compound  symmetry  functional  bulk modulus K [GPa]
Ti6LiZn2Sn3  C2/m  DFT (PBEsol)  110
YHfRuIr  I4/mmm  DFT (PBEsol)  168
V₄NiGaC₂  P-6m2  DFT (PBEsol)  211
Ag₂HgSnSe₂Te₂  Fmm2  DFT (PBEsol)  48